DFT results

Rb2NaBAs2 in C2/m / r2SCAN+rVV10 / splitting of the top two valence bands: 0.07 eV
ordered Y3SbTe0.5Se1.5 in C2/m / r2SCAN+rVV10 / interband ε2 averaged over 800–2500 nm: 16
La2Co2Br in P-6m2 / DFT-r2SCAN / electric field gradient Vzz at La: -1.72 ×10²¹ V/m² / asymmetry parameter of the electric field gradient at La: 0.00 / La quadrupolar coupling constant CQ (absolute value): 8.56 MHz / highest NQR transition frequency for La: 1.83 MHz / electric field gradient Vzz at Br: 4.57 ×10²¹ V/m² / asymmetry parameter of the electric field gradient at Br: 0.00
CuPt2RhO6 in Cmmm / DFT-HSE06 / maximum absolute site-projected moment within Rh spheres: 0.75 μB / maximum absolute site-projected moment within Cu spheres: 0.74 μB / maximum absolute site-projected moment within O spheres: 0.12 μB